Compound & Symmetry & Case & Functional & Remark & Result \\
\hline
In5ScN6 & P31m & - & SCAN & - & hole effective mass m_h* harmonically averaged over directions 0.410 m_0 \\
Y2TaAsO8 & Cm & -1% biaxial strain in the (100) plane & r2SCAN meta-GGA & doubtful & hole effective mass m_h* harmonically averaged over directions 3.188 m_0 \\
ordered ZnGe0.5Si0.5N2 & Pc & +0.75% biaxial strain in the (001) plane & DFT (PBEsol) & - & hole effective mass m_h* harmonically averaged over directions 1.066 m_0; strain energy 1.375 meV/atom; ⟨σ_∥⟩ (tension positive) 2.857 GPa \\
ScGe2SbTe5 & P3m1 & -0.5% biaxial strain in the (0001) plane & DFT (PBE) & - & hole effective mass m_h* harmonically averaged over directions 0.126 m_0 \\
BiInSe2Te & R3m & - & DFT (PBEsol) & - & hole effective mass m_h* harmonically averaged over directions 0.409 m_0 \\
W3MoO12 & Pmm2 & -2.4% uniaxial strain along [010] & DFT (PBE) & doubtful & hole effective mass m_h* harmonically averaged over directions 1.663 m_0 \\
CdZn2S3 & P3m1 & -3.6% uniaxial strain along [1-100] & DFT (PBE) & - & hole effective mass m_h* harmonically averaged over directions 0.489 m_0; strain energy 6.551 meV/atom; σ (uniaxial, tension positive) -2.505 GPa \\
Ba2SnTiO6 & Fm-3m & -1% uniaxial strain along [110] & DFT (PBEsol) & doubtful & hole effective mass m_h* harmonically averaged over directions 1.040 m_0 \\
ordered AlP0.4As0.6 & Imm2 & on the lattice of Ga5P2As3 & rSCAN & - & hole effective mass m_h* harmonically averaged over directions 0.405 m_0 \\
ordered In0.75Ga0.25Se0.75S0.25 & P3m1 & - & vdW-DF-cx & - & hole effective mass m_h* harmonically averaged over directions 0.118 m_0 \\
PbSnI4 & R-3m & +0.5% biaxial strain in the (0001) plane & rev-vdW-DF2 & - & hole effective mass m_h* harmonically averaged over directions 0.857 m_0; strain energy 0.168 meV/atom; ⟨σ_∥⟩ (tension positive) 0.139 GPa \\
MgHf2O5 & Cmcm & +2.25% uniaxial strain along [001], other dimensions held & DFT (PBEsol) & doubtful & hole effective mass m_h* harmonically averaged over directions 1.066 m_0; strain energy 4.740 meV/atom \\